Calculated properties

| Formula | System | Functional | Remark | Solution energy relative to a free molybdenum atom [eV] |
|---|---|---|---|---|
| an extra Mo atom in hydrogenated amorphous silicon carbonitride (SiCN:H) with 21% H | charge +3, Fermi level at mid-gap, mean over cells' lowest sites | DD-PBE0 on r2SCAN geometries | not checked against measurements; the glass is a bond-switching model; the guest binds to a flaw of the glass in some cells; the glass settled further in some cells | -1.19 |